{"compound": "reaction of WF6 with HCOOH to form W(HCOO)F5 and HF in the gas phase", "method": "ωB97X-D3(BJ)", "distance between the W and F atoms of the reacting bond in the first reactant [angstrom]": 1.84, "MBO(W–F) for the reacting bond in the first reactant": 1.09, "Hirshfeld atomic charge on tungsten in reactant 1 [e]": 0.99, "d(H–O) of the reacting bond in the second reactant [angstrom]": 0.97, "BO_Mayer(H–O) of the reacting bond in reactant 2": 0.95}
{"compound": "fluorinated (0001)-oriented alpha-phase Al2O3, fluorine areal density 10.2×10¹⁴ cm⁻²", "system": "reaction Al* + 3 F* + HCOOH(g) → Al vacancy + AlF2(HCOO)(g) + HF(g) at a top Al atom (originally bonded to 3 F and 3 O), in a rebuilt form of the surface, 1.37 nm² cell", "method": "HSE06-D3(BJ)//r²SCAN+rVV10", "remark": "r2SCAN+rVV10 missed its lab check on which materials etch; the starting site has a lower form; the surface has many rebuilt forms, and lower ones may exist", "net reaction energy per atom removed [eV]": 4.19}
{"compound": "wurtzite ZnO with Mg on 66.7% of the cation sites", "system": "(0001) film at -2% biaxial strain, one quasi-random Mg32Zn16O48 cell", "method": "r²SCAN+rVV10", "remark": "this method missed its lab check", "ordinary component of the high-frequency dielectric tensor, E ⊥ c": 3.17, "high-frequency dielectric constant parallel to the c axis": 3.26}
{"compound": "m-ZrO2", "system": "silver substituting for zirconium (AgZr)", "method": "DD-RSH-CAM", "distance between Ag and its nearest neighbor O in the +1 charge state [angstrom]": 1.96, "off-center distance of the Ag dopant, charge state +1 [angstrom]": 0.30, "distance between Ag and its nearest neighbor O in the 0 charge state [angstrom]": 1.95, "off-center distance of the Ag dopant, charge state 0 [angstrom]": 0.32, "distance between Ag and its nearest neighbor O in the -1 charge state [angstrom]": 1.93, "off-center distance of the Ag dopant, charge state -1 [angstrom]": 0.76}